First-principles data

Task: estimate the r2SCAN result for a (100)-oriented surface of Nb2NiGe2 (C2/m) (8.6 Å film).
Answer: average nearest-neighbor distance 2.480 Å, vertical distance between the film's topmost and bottommost nuclei 7.976 Å and shortest interatomic contact 2.296 Å

Q: What does r2SCAN give for the (10-10) surface of Rh2Ga2Ge (P-3m1) (14.3 Å film)?
A: The average nearest-neighbor distance is 2.480 Å, the vertical distance between the film's topmost and bottommost nuclei is 12.96 Å and the shortest interatomic contact is 2.384 Å.